First-principles data

Ag2BaS2 (P-3m1), (10-11) surface plane, 13.5 Å thick film
functional: DFT (r2SCAN)
ionization energy: 4.97 eV

beta-trisilicon tetranitride, (0001) surface plane, 7.3 Å thick film
functional: DFT (r2SCAN)
ionization energy: 6.00 eV

As2GaIn2Sb (Imm2), (010) surface plane, 6.4 Å thick film
functional: r²SCAN+D3(BJ)
ionization energy: 4.69 eV

beta-lithium metagallate, (100) surface plane, 8.1 Å thick film
functional: DFT (r2SCAN)
ionization energy: 5.92 eV